1. SiMe3Cl adsorbed on α-quartz SiO2(0001) with 9.7 geminal silanols per nm², coverage 0.70 per nm², intact: ωB97M-V//r2SCAN+rVV10 (remark: the same calculation in r2SCAN+rVV10 missed its lab check) E_slab+ads − E_slab − E_ads,free -0.42 eV